Calculated properties

LAK on r2SCAN geometries predicts that an H atom (neighbours Ga at 1.57 Å (which has 3 O); nearest O at 2.46 and 2.60 Å) at an O vacancy holding one H (charge 0; as H on metal; the missing O was bonded to 2 In and 1 Ga; nearest metals Ga at 2.1 Å, Ga at 2.3 Å, In at 2.5 Å, In at 2.7 Å and In at 3.4 Å) in amorphous InGaZnO4 (remark: not checked against measurements; a learned potential made the glass; it may ionize in a larger cell; this form is never the stable one in HSE06) has a one-third of the trace of the ¹H hyperfine tensor of 16.7 MHz, a smallest-magnitude principal value of the ¹H hyperfine tensor of 16.1 MHz, an intermediate-magnitude principal value of the ¹H hyperfine tensor of 16.3 MHz and a largest-magnitude principal value of the ¹H hyperfine tensor of 17.8 MHz.